Simulation summary

[HSE06 on r²SCAN geometries] amorphous InGaZnO4 of low density (4.75 g/cm³), O atom (neighbours Ga at 1.80 Å (which has 4 O), Zn at 1.90 Å (4 O), Zn at 2.01 Å (4 O); 1.72 Å from the defect) at an O vacancy (charge +2; the missing O was bonded to 1 In, 1 Ga and 1 Zn; nearest metals Zn at 1.7 Å, In at 2.3 Å, Ga at 2.3 Å, Ga at 3.3 Å and Zn at 3.5 Å) (remark: such values missed their lab check; a learned potential made the glass): quadrupole coupling C_Q of ¹⁷O = 5.68 MHz, field-gradient asymmetry η = 0.69